Simulation summary

We ran PBEsol ΔSCF on r2SCAN+rVV10 geometries on a C atom (in C4H12NSi; bonded to 3 H and N; one of 2 alike) of reacted SiMe2(NMe2)2 (split into C4H12NSi (on Al and N) and C2H6N (on Al)) on bare AlN(10-10) (coverage 1.08 per nm²) (remark: its lab check passed, but had no case like this; other products may be lower) and found that its C 1s XPS binding energy referred to the vacuum level of the surface before adsorption and calibrated to a single measured peak is 290.93 eV.
When the reaction H2O* + Cl* → HCl* + OH* on W(110) is calculated with harmonic transition-state theory on optB88-vdW//rev-vdW-DF2 (remark: the same calculation in rev-vdW-DF2 missed its lab check on barriers), the log10 of the forward reaction rate per site in s⁻¹ at unit coverages and 200 °C is -0.2, the log10 of the forward reaction rate per site in s⁻¹ at unit coverages and 300 °C is 2.2, the log10 of the forward reaction rate per site in s⁻¹ at unit coverages and 400 °C is 3.9 and the log10 of the reverse rate constant in s⁻¹ at 300 °C, per site at unit coverages is 9.8.
When a surface Al atom (bonded to F and 4 O, and to N of the adsorbate; 1.7 Å below the adsorbate-free surface's top heavy atom) beside intact adsorbed pyridine on amorphous Al2O3 with 7.2 F per nm² (coverage 0.90 per nm²) is calculated with r2SCAN+rVV10 (remark: one small patch, and a learned potential made the glass; the surface is metastable, as it has a lower form), the Al–F bond length is 1.83 Å, the length of the shortest aluminum–oxygen bond is 1.84 Å, the Al-O bond length (max) is 2.16 Å and the Al(surface)-N(adsorbate) bond distance is 1.99 Å.
We ran RPBE//r2SCAN+rVV10 on the removal of one surface atom as H2O(g) on initially clean MgO(100) with 17.0 adsorbed HF molecules per nm² (in-plane supercell area: 1.41 nm2) (remark: not checked against measurements; a rebuilt layer, which a real surface needn't reach; an upper bound) and found that its lowest-energy removal cost among the sites examined, any ligands taken off the surface is 0.16 eV.
We ran transition-state theory on r2SCAN+rVV10 on bis(ethylcyclopentadienyl)ruthenium adsorbed on a full inhibitor layer of ethanethiol (bound by EtSH → C2H5S* + ½ H2; 6.3 per nm²), less one molecule per cell, on clean Ru(0001) (1.57 nm² periodic slab model) (remark: not checked against measurements; with estimated vibrations) and found that its activation energy of non-dissociative desorption at 250 °C (Arrhenius) is 0.54 eV, its log10 of the pre-exponential for desorption of the adsorbed molecule without reaction, in s⁻¹, at 250 °C is 18.2, its log10 k_des (k_des in s⁻¹) for desorption of the intact molecule at 150 °C is 11.8 and its log10 k_des (k_des in s⁻¹) for desorption of the intact molecule at 250 °C is 13.0.
When a homonuclear pair of neutral cobalt atoms in isolation (lowest-energy state found, separate α and β spatial orbitals) is calculated with scalar-relativistic MP2 (remark: unlike r2SCAN's), the net number of unpaired spins at a separation of 0.5 Å is 4, the net number of unpaired spins at a separation of 1.1 Å is 0.00, the net number of unpaired spins at a separation of 1.5 Å is 6, the net number of unpaired spins at a separation of 1.8 Å is 4 and the net number of unpaired spins at a separation of 2 Å is 0.00.
We ran ωB97M-V/C-PCM//B3LYP-D4 on Ge cluster model GeHF₂-GeH₃ undergoing Ge-Ge oxidation by peroxyacetic acid in water (reactants plus 3 explicit H2O, etchant conc. 1 M, multistep oxidative route) (remark: this method missed its lab check; ωB97M-V's barriers for Ge and SiGe are far above those from measured etch rates) and found that its Gibbs free energy of activation ΔG‡ at 25 °C for the greatest climb from the reactants or any previously reached minimum is 126.8 kJ mol⁻¹ and its base-10 logarithm of the per-bond Eyring rate in s⁻¹ at 25 °C and an etchant concentration of 1 mol L⁻¹ is -9.4.
We ran RPBE ΔSCF on r2SCAN+rVV10 geometries on a Cl atom (bonded to B, and to Ir of the surface; one of 2 alike) of intact adsorbed BCl3 on clean Ir(111) (surface coverage 0.98 nm⁻²) (remark: its lab check passed, but had no case like this; at best metastable, as a reacted form is lower) and found that its BE(Cl 2p3/2) relative to the Fermi edge with single-line experimental calibration is 198.73 eV.
When a free-standing (001) film of 2 cation layers cut from monoclinic (P21/c) HfO2 (bare) is calculated with HSE06 on r2SCAN+rVV10 geometries (remark: not checked against measurements; it may have no barrier to the lower form; only metastable; the k-mesh can miss a band edge), the electron affinity from the bulk band edge for the surface with the higher vacuum level is 2.50 eV and the electron affinity measured from the bulk E_C to the lower of the two surface vacuum levels is 2.49 eV.
We ran a collision-limit estimate on r2SCAN-D4//PBE0-D3(BJ) with Lindemann falloff on the gas-phase reaction Al(CH3)ClF → Al(CH3)F + Cl (remark: not checked against measurements) and found that its upper bound on the rate constant as log10(k/s⁻¹), 300 °C, 100 Pa N₂ is -28.3.
When the Σ75 (7-51)[11-2] symmetric tilt grain boundary in bcc Mo is calculated with GGA-PBEsol (remark: not checked against measurements), the interfacial work of separation is 4.73 J m⁻².
We ran HSE06-D3(BJ)//r2SCAN+rVV10 on the reaction O-H* + Ru(acac)3 → O-Ru(acac)2* + Hacac (Ru(acac)3 = tris(acetylacetonato)ruthenium) at a full inhibitor layer of (dimethylamino)trimethylsilane (bound by SiMe3(NMe2) + H* → SiC3H9* + C2H7N; 2.8 per nm²) on amorphous SiO₂ with 4.1 OH/nm² (1.45 nm² periodic slab model) (remark: not checked against measurements; crowded by its periodic images; from a constrained structure, not a true saddle; one patch of a glass that a learned potential made; the slab has a lower form) and found that its ΔE‡ (from the adsorbed state) is 4.04 eV.
We ran r2SCAN+rVV10 on the band of the Ge-H stretch of GeH bonded to Ge and two Si (2 modes per cell) at the reacting site after the step H* + H* → H2(g) (with one atom from each of two neighbouring top atoms that aren't dimerised (GeH-H and GeH-H); each site atom also has an outer H) on hydrogen-covered 2×1 silicon (001) surface (slab model with a cell area of 2.4 nm²) (remark: the product may have lower forms) and found that its intensity-weighted band centre (harmonic) is 2074 cm⁻¹, its band position with Morse anharmonic correction is 1993 cm⁻¹ and its harmonic wavenumber with deuterium substituted for hydrogen is 1476 cm⁻¹.
We ran r2SCAN on HSE06 geometries on interstitial C (Cᵢ) in diamond (C) (charge +1, spin 1/2, about D2 symmetry, nucleus: C with 3 C at 1.28 to 1.41 Å, part of the defect and with the most spin, mean of 2 alike) (remark: in a test radical the isotropic part was over 25% off the all-electron value) and found that its ¹³C Fermi contact term a is 78.9 MHz and its anisotropic ¹³C HFC A_aniso (A∥ = A_iso + 2A_aniso) is 47.7 MHz.
We ran HSE06 ΔSCF on r2SCAN geometries on an O atom (of a hydroxyl; neighbours Ga at 1.95 Å (which has 5 O), Zn at 2.03 Å (5 O), In at 2.26 Å (5 O); H at 1.009 Å; 1.01 Å from the defect) at an O vacancy holding two H (charge +2; as one H on metal and a hydroxyl; the missing O was bonded to 2 In, 1 Ga and 1 Zn; nearest metals Ga at 2.0 Å, In at 2.2 Å, Zn at 2.5 Å, In at 2.5 Å and Zn at 3.2 Å) in InGaZnO₄ in the amorphous state (remark: a learned potential made the glass; without the cell's charged background, about 0.2 eV higher per unit of positive charge) and found that its O 1s chemical shift in binding energy, referenced to the average of all O sites in the defect-free film is 1.37 eV.
When oxygen vacancy near the Al₂O₃/Al₀.₂₅Ga₀.₇₅N(0001) interface (3.6 Å into amorphous Al₂O₃ from interface 1 (Ga face, (0001), of Al₀.₂₅Ga₀.₇₅N), site bonded to 3 Al) is calculated with TASK (remark: one site in one model; a metastable level in HSE06; includes a wider rearrangement of the stack; not converged with the cell's size; a lower structure may be missing; the same calculation in HSE06 missed its lab check), the ε(+2/+1) − E_VBM, Al₀.₂₅Ga₀.₇₅N is 2.73 eV.